DFT results

1. CePbAl2O6 (R32): SCAN (remark: doubtful: it includes the strain energy of another functional's geometry) ΔEf -2.99 eV atom⁻¹
2. ordered ZnS0.75Te0.25 (Cm, #8): PBE+D3(BJ) (remark: doubtful: it includes the strain energy of another functional's geometry) ΔEf -0.68 eV atom⁻¹
3. Sc3BSn (Pm-3m): PET-OMat-S (machine-learned potential) ΔEf -0.61 eV atom⁻¹
4. GaBiO4 (P3_121, #152): DFT (PBE) ΔEf -1.02 eV atom⁻¹
5. CrGa4 (Im-3m, #229): DFT (r2SCAN) (remark: doubtful: it includes the strain energy of another functional's geometry) ΔEf -0.10 eV atom⁻¹
6. MnNBr (P-6m2, #187): MACE-MPA-0 (machine-learned potential) (remark: not the ground state; doubtful: it includes the strain energy of another functional's geometry) ΔEf 0.03 eV atom⁻¹
7. BN (boron nitride) (Fmm2, #42): PET-OMat-S (machine-learned potential) (remark: doubtful: it includes the strain energy of another functional's geometry) ΔEf -1.32 eV atom⁻¹ [experiment: BN (hexagonal, P63/mmc): formation enthalpy -254.4 kJ/mol, or -1.318 eV/atom (298 K)]
8. Zr2NbCN2 (Cm), Cm order with 67% unlike pairs: DFT (PBE) (remark: doubtful: it includes the strain energy of another functional's geometry) ΔEf -0.91 eV atom⁻¹
9. V2FeNiS2 (Pm): DFT (PBEsol) (remark: doubtful: it includes the strain energy of another functional's geometry) ΔEf -0.45 eV atom⁻¹
10. ordered WSe1.25Te0.75 (Cm, #8): PBE+D3(BJ) ΔEf -0.35 eV atom⁻¹
11. ordered Ca0.5Sr0.5SnO3 (Fm-3m, #225): DFT (r2SCAN) ΔEf -2.42 eV atom⁻¹
12. Ho2Cr3C6 (Cmmm): DFT (PBE) ΔEf 0.23 eV atom⁻¹